{"formula": "Ti6Ga2Al", "sg": "P63/mmc, no. 194", "xc": "r2SCAN", "volume [Å³ per atom]": 16.3}
{"formula": "Rb2MgSe2", "sg": "Ibam", "xc": "r2SCAN+rVV10", "volume [Å³ per atom]": 33.1}